Simulation summary

Formula & Symmetry & Case & Method & Remark & Result \\
\hline
Ta₂AuAl & Immm & Cu_Au, sublattice concentration 1/9 & PBEsol & - & electronic DOS in a window of about ±0.4 eV centered on the Fermi energy 0.594 states/eV per atom \\
V₃B₄ & Immm & - & PBEsol & - & electronic DOS in a window of about ±0.2 eV centered on the Fermi energy 0.402 states/eV per atom \\
BaAg₄Sb₂ & P4₂/mnm & - & vdW-DF2 & doubtful: it includes the strain energy of another functional's geometry & ΔEf -0.22 eV per atom \\
Zr₂PtS₆ & P3̄m1 & neutral Pt_Zr, simulation box of 36 atoms & PBEsol0 & - & computed maximum bandgap in the neighbourhood of the Fermi energy 1.827 eV; computed occupied-unoccupied gap 1.827 eV \\